intermetallic NbCo5 (100) surface (space group No. 65), 3.6 Å film; HSE06; net moment: 1.30 μB/atom
BeSnSb2, (110) film, about 11 Å thick (on the ordered crystal's own axes), with P for the outermost Sb; HSE06; ionization energy: 5.08 eV
intermetallic Fe2Pd4Ni5 (space group No. 12); r2SCAN+rVV10; net moment: 1.02 μB/atom
RbKAgP (space group P21/m), neutral P vacancy, 32-atom cell, from the pure elements; LDA (remark: doubtful: it includes the strain energy of another functional's geometry); defect formation energy: 2.88 eV
SrAgAuSiTe3Se (space group P1); r²SCAN; hole mass (harmonic mean over directions): 0.315 m_e; shear modulus (Hill average): 7.30 GPa; Young's modulus (Hill average): 19.08 GPa; Poisson's ratio (Hill average): 0.306; longitudinal speed of sound in a polycrystal: 2.082 km/s; transverse speed of sound in a polycrystal: 1.100 km/s
La2MoO5 (space group I4/m), Nb substituting for Mo, 1 in 4; r²SCAN; lattice constant a: 8.948 Å; lattice constant c: 6.113 Å; mean distance from the doped site to its 4 nearest neighbours: 1.941 Å; change in volume per atom: 0.616 %
intermetallic MgTaIrZn (space group No. 216); PBEsol; energy of formation: -0.30 eV/atom
ordered GaP0.4Sb0.6 (11-20) surface (space group No. 160), 4.1 Å film; r²SCAN; surface energy: 0.44 J/m2
L21 AlCu2Ti, Fe_Ti center, 1 in 8; r²SCAN; substitution energy: 1.37 eV
La2RhPtP2 (space group P-6m2); PBEsol; density of states within about 0.2 eV of the Fermi level: 0.352 states/eV per atom; shear modulus (Hill average): 44.65 GPa; Young's modulus (Hill average): 119.9 GPa; elastic constant C11: 218.1 GPa; elastic constant C12: 139.0 GPa; elastic constant C13: 75.71 GPa
NaHf2VF11 (sodium hafnium vanadium fluoride) (space group No. 12), Cl_F center (site 1 of 5), 1 in 22; r2SCAN+D3(BJ); net spin moment of the cell: 6 μB; largest spin moment on one atom: 2.423 μB
ZrCuAl (space group P31m), neutral Zr vacancy, 27-atom cell; r²SCAN; density of states within about 0.4 eV of the Fermi level: 0.543 states/eV per atom